Calculated properties

When a (100)-oriented surface of Ni3Cu2Ga (space group Cmmm, no. 65) (7.3 Å thick film) is calculated with HSE06, the calculated VBM–CBM gap is 0.00 eV.
We ran HSE06 on a (11-20)-oriented surface of CoNiCu4 (space group P3m1, no. 156) (3.7 Å thick film) and found that its calculated VBM–CBM gap is 0.00 eV.
We ran HSE12 on Sr2Ni2S5O (space group Amm2, no. 38) and found that its calculated VBM–CBM gap is 0.00 eV.
When a (010)-oriented surface of ordered CdSe0.5Te0.5 (space group Pmc21, no. 26) (7.7 Å thick film) is calculated with r²SCAN, the calculated VBM–CBM gap is 1.40 eV.